Calculations on trigonal Pr₂O₂S(0001) with a cubic MgAu(111) overlayer with r2SCAN+rVV10 (remark: this method failed a lab check: work of separation) yield a work of separation of 0.99 J/m2.
With r2SCAN+rVV10, we obtain for monoclinic Al₂O₃(100) with a cubic Xe(110) overlayer a work of separation of 0.13 J/m2, a minimum distance across the interface d_min of 3.54 angstrom and a potential step due to the interface dipole of -0.12 eV.
With r2SCAN+rVV10, we obtain for Pnma ZrGe(110) on F-43m SiGe(110) (remark: this method failed a lab check: work of separation) a work of separation of 2.08 J/m2.
Calculations on rock-salt InTe(100) with an orthorhombic PdGe(101) overlayer with r2SCAN+rVV10 yield a work of separation of 1.20 J/m2, a minimum distance across the interface d_min of 2.75 angstrom and a work function of PdGe minus that of InTe of 0.24 eV.